Crystal & System & Theory & Y 5s character of the excess-electron orbital in the relaxed anion [%] & Y 4d character of the excess-electron orbital in the relaxed anion [%] & Portion of the geometry-optimised anion's extra-electron orbital falling outside the shells occupied in the free atoms [%] & r.m.s. radius of the attached electron's orbital in the geometry-optimised anion [Å] \\
\hline
gaseous Y(NMe2)2(OH) & name: bis(dimethylamido)(hydroxo)yttrium & ωB97M-V//ωB97X-D3(BJ) & 42 & 18 & 35 & 2.9 \\